Within DFT-LDA, AlN with dual cation substitution by In (16.7%) and Gd (16.7%) in the layered-hexagonal (h-BN-type) phase, layers held planar (fully relaxed, single Al32In8Gd8N48 SQS) (remark: not checked against measurements) is found to have a ΔE vs. wurtzite (B4) of 247.4 meV per formula unit.